Simulation summary

With r²SCAN, we obtain for platinum ditelluride (P-3m1, no. 164) (uniaxial [11-20] strain of +1%) an average lateral strain of -0.489 %.

Calculations on Cd5HgZn2Se8 (P3m1, no. 156) with Stillinger-Weber (force field) yield a Voigt–Reuss–Hill shear modulus of 28.49 GPa, an E_VRH of 73.18 GPa, a C11 of 102.1 GPa, a C12 of 39.43 GPa, a C13 of 33.03 GPa and a C33 of 94.82 GPa.